LaScNi2Ga2 (P-3m1) by PET-OMat-S (machine-learned potential) (remark: without LO-TO splitting) => ω_max(Γ) 234 cm-1